Within hybrid DFT (HSE06), NbPtCu4 in F-43m, #216 (ε_biax = +1.6% in the (110) plane, all other strains zero) is found to have a computed band gap of 0.0 eV.

CsH2I in Pmmn (+2.4% biaxial strain in the (001) plane, other dimensions held) was studied in HISS, where its computed band gap equals 5.8 eV.